{"formula": "LaTa4N6", "sg": "Cmcm, orthorhombic", "xc": "DFT-r2SCAN", "V_zz at the La nucleus [×10²¹ V/m²]": -8.75, "EFG asymmetry parameter η at the La site": 0.68, "size of the La NMR quadrupolar coupling C_Q [MHz]": 43.6, "highest pure quadrupole resonance frequency of lanthanum [MHz]": 8.88}
{"formula": "RbNi(CN)2Cl", "sg": "I4/mmm, tetragonal", "xc": "DFT-r2SCAN", "C–N nearest-neighbor distance [angstrom]": 1.16, "Ni–C nearest-neighbor distance [angstrom]": 1.82, "Ni–N nearest-neighbor distance [angstrom]": 2.00, "Ni–Cl nearest-neighbor distance [angstrom]": 2.47, "Rb–Cl nearest-neighbor distance [angstrom]": 3.54}
{"formula": "C5H4O2N4", "sg": "P-1, triclinic", "xc": "r2SCAN+rVV10", "elastic tensor component C24 [GPa]": 2.6, "elastic tensor component C25 [GPa]": -3.4, "elastic tensor component C26 [GPa]": 0.9, "elastic tensor component C34 [GPa]": -18.3, "elastic tensor component C35 [GPa]": -23.5, "elastic tensor component C36 [GPa]": 9.0}
{"formula": "SrRu2Ga3", "sg": "Cmcm, orthorhombic", "xc": "DFT-r2SCAN", "size of the Ru NMR quadrupolar coupling C_Q [MHz]": 113, "highest pure quadrupole resonance frequency of ruthenium [MHz]": 33.8}
{"formula": "C6H6MnO6S", "sg": "Pnma, orthorhombic", "xc": "DFT-HSE06", "calculated direct gap E_g^dir [eV]": 3.03}
{"formula": "Sc3Pt2Ga4", "sg": "C2/m", "xc": "DFT-r2SCAN", "avg. Bader vol. (Sc) [Å3]": 11.0, "avg. Bader vol. (Pt) [Å3]": 25.5, "avg. Bader vol. (Ga) [Å3]": 17.7}
{"formula": "Sc3CuAl3Ge2", "sg": "P-62m, hexagonal", "xc": "DFT-r2SCAN", "CIELAB lightness L*": 78, "CIELAB a*": 1, "CIELAB b*": 3, "metric chroma C*_ab": 3}
{"formula": "Ti4C3N", "sg": "R-3m, rhombohedral", "xc": "DFT-r2SCAN", "elastic tensor component C11 [GPa]": 553, "elastic tensor component C12 [GPa]": 136, "elastic tensor component C13 [GPa]": 128, "elastic tensor component C33 [GPa]": 553, "elastic tensor component C44 [GPa]": 211, "elastic tensor component C14 [GPa]": 4.5}
{"formula": "Mn3Fe2RhAs3", "sg": "Amm2", "xc": "DFT-r2SCAN", "elastic tensor component C44 [GPa]": 63.9, "elastic tensor component C55 [GPa]": 57.8, "elastic tensor component C66 [GPa]": 57.3}
{"formula": "NiRh2Pd", "sg": "P4/mmm, tetragonal", "xc": "DFT-HSE06", "calculated energy gap [eV]": 0.00}
{"formula": "In2NpI4Br2", "sg": "C2/m, monoclinic", "xc": "r2SCAN+U", "atomic volume [A^3/atom]": 43.3}
{"formula": "Ba2Mg16Al", "sg": "R3m, rhombohedral", "xc": "DFT-r2SCAN", "Ba 5p PDOS per atom integrated over occupied states": 6.0, "centre of gravity of the occupied Ba 5p states with respect to the Fermi energy [eV]": -13.72, "Al 3p PDOS per atom integrated over occupied states": 3.6, "centre of gravity of the occupied Al 3p states with respect to the Fermi energy [eV]": -1.99}
{"formula": "CoCm2(SO4)2(TeO3)2", "sg": "P-1, triclinic", "xc": "r2SCAN+U", "electron effective mass m* [m_0]": 26.00}
{"formula": "SrPt2Zn2", "sg": "P4/nmm, tetragonal", "xc": "DFT-r2SCAN", "atomic volume [A^3/atom]": 19.4}
{"formula": "ScMnSn", "sg": "P-62m, hexagonal", "xc": "DFT-r2SCAN", "DOS at the Fermi level [per eV per atom]": 0.66}
{"formula": "Ba3SrAu3", "sg": "P21/m, monoclinic", "xc": "DFT-r2SCAN", "heat of formation [eV atom⁻¹]": -0.67}